First-principles data

We ran rev-vdW-DF2 on Co₂Se₂BrCl (P1̄) (remark: doubtful: it includes the strain energy of another functional's geometry) and found that its CoSeBr–CoSeCl mixing energy (C2/m endmembers as reference) is 0.752 meV atom⁻¹.
We ran rev-vdW-DF2 on Co₄Se₄Br₃Cl (P1) (remark: doubtful: it includes the strain energy of another functional's geometry) and found that its CoSeBr–CoSeCl mixing energy (C2/m endmembers as reference) is 1.948 meV atom⁻¹.